A neutral vacant Ca site (Va_{Ca}) in CaKCO3F in #187 (28 atoms/cell) was studied in HSE06@PBE, where its calculated widest gap near the Fermi level equals 6.319 eV and its calculated gap between filled and empty levels equals 0.483 eV. A neutral vacant S site (Va_{S}) in AlGaS3 in #161 (40 atoms/cell) was studied in PBEsol0, where its calculated widest gap near the Fermi level equals 3.259 eV and its calculated gap between filled and empty levels equals 3.259 eV. Substitutional N on the O site (N_{O}) (next to 3 Al) in AlGaIn2O6 in #187 (1 out of 18) was studied in HSE06@PBE, where its calculated widest gap near the Fermi level equals 2.676 eV, its calculated gap between filled and empty levels equals 2.676 eV, its net spin moment of the cell equals 1 μB and its largest spin moment on one atom equals 0.292 μB. Within PBE0@PBE, a neutral interstitial O atom (O_{i}) in beta-trisilicon tetranitride (28 atoms/cell) is found to have a calculated widest gap near the Fermi level of 6.151 eV and a calculated gap between filled and empty levels of 6.151 eV. As measured, undoped Si3N4 (amorphous) has a band gap of 5.0 eV (stoichiometric).